[HSE06 (VASP, on relaxed structures, arrangements: 3, hybrid on mesh: True, test path: True)] B diffusion step along the Si²⁺–O–Si⁴⁺ path across bridge #29 (160° angle at O) at the model B Si(001)–SiO2 interface: migration energy barrier = 0 eV
[HSE06] O hopping along Si⁰-Si²⁺-O at a Si(001)/SiO2 interface, model A (entry 35: Si-Si 2.37 Å, Si-O-Si 142°) with charge +1: migration energy barrier = 6.56 eV